Fr4CuSi2O7 in No. 2 was studied in r2SCAN, where its electric field gradient V_zz at Cu equals -2.57 ×10²¹ V/m², its Cu quadrupolar asymmetry parameter η_Q equals 0.54, its absolute value of the nuclear quadrupole coupling constant of copper equals 13.6 MHz, its highest pure quadrupole resonance frequency of copper equals 7.15 MHz, its electric field gradient V_zz at Si equals -3.72 ×10²¹ V/m² and its Si quadrupolar asymmetry parameter η_Q equals 0.49. Na5Tm4Si4O16F in No. 82 was studied in r2SCAN, where its electric field gradient V_zz at Si equals 1.38 ×10²¹ V/m², its Si quadrupolar asymmetry parameter η_Q equals 0.31, its electric field gradient V_zz at F equals -4.63 ×10²¹ V/m² and its F quadrupolar asymmetry parameter η_Q equals 0.00. sulvanite-type copper tantalum selenide in No. 215 was studied in r2SCAN, where its electric field gradient V_zz at Cu equals -1.47 ×10²¹ V/m², its Cu quadrupolar asymmetry parameter η_Q equals 0.00, its absolute value of the nuclear quadrupole coupling constant of copper equals 7.84 MHz, its highest pure quadrupole resonance frequency of copper equals 3.92 MHz, its electric field gradient V_zz at Ta equals 0.00 ×10²¹ V/m² and its electric field gradient V_zz at Se equals -7.64 ×10²¹ V/m². Within r2SCAN, Sr2ZnSbO6 in No. 148 is found to have an electric field gradient V_zz at Sr of 2.38 ×10²¹ V/m², a Sr quadrupolar asymmetry parameter η_Q of 0.01, an absolute value of the nuclear quadrupole coupling constant of strontium of 17.5 MHz, a highest pure quadrupole resonance frequency of strontium of 2.92 MHz, an electric field gradient V_zz at Zn of 0.25 ×10²¹ V/m² and a Zn quadrupolar asymmetry parameter η_Q of 0.01. RbBa2BiO in No. 123 was studied in r2SCAN+rVV10, where its electric field gradient V_zz at Rb equals -10.1 ×10²¹ V/m², its Rb quadrupolar asymmetry parameter η_Q equals 0.00, its absolute value of the nuclear quadrupole coupling constant of rubidium equals 32.5 MHz, its highest pure quadrupole resonance frequency of rubidium equals 16.3 MHz, its electric field gradient V_zz at Ba equals -19.0 ×10²¹ V/m² and its Ba quadrupolar asymmetry parameter η_Q equals 0.24. Y2CoGe in Amm2 was studied in r2SCAN, where its electric field gradient V_zz at Co equals 5.31 ×10²¹ V/m², its Co quadrupolar asymmetry parameter η_Q equals 0.83, its absolute value of the nuclear quadrupole coupling constant of cobalt equals 54.0 MHz, its highest pure quadrupole resonance frequency of cobalt equals 10.7 MHz, its electric field gradient V_zz at Ge equals 0.89 ×10²¹ V/m² and its Ge quadrupolar asymmetry parameter η_Q equals 0.14. Within r2SCAN+rVV10, LaY4Sb5 in No. 71 is found to have an electric field gradient V_zz at La of -3.30 ×10²¹ V/m², a La quadrupolar asymmetry parameter η_Q of 0.17, an absolute value of the nuclear quadrupole coupling constant of lanthanum of 16.4 MHz and a highest pure quadrupole resonance frequency of lanthanum of 3.51 MHz. Ti3Ni12Zn in No. 123 was studied in r2SCAN, where its electric field gradient V_zz at Zn equals 0.25 ×10²¹ V/m², its Zn quadrupolar asymmetry parameter η_Q equals 0.00, its absolute value of the nuclear quadrupole coupling constant of zinc equals 0.746 MHz and its highest pure quadrupole resonance frequency of zinc equals 0.224 MHz.